Calculated properties

α-quartz silica (space group P3221, no. 154), pair made of P on the Si site and the F interstitial, charge +1, spin 1/2, about C1 symmetry, nucleus: Si with 4 O at 1.59 to 1.68 Å, 1.68 Å from the atom with the most spin; PBEsol on HSE06 geometries (remark: HSE06, which gave the structure, may spread the hole too far); atomic spin population (Voronoi partitioning): -0.001 electrons